DFT results

At the r2SCAN level, the neutral point defect V_Zn in ZnMg3O4 [Cmmm] (32-atom cell) shows a total magnetization of the cell of 2 Bohr magnetons and a highest spin moment of any atom of 0.217 Bohr magnetons.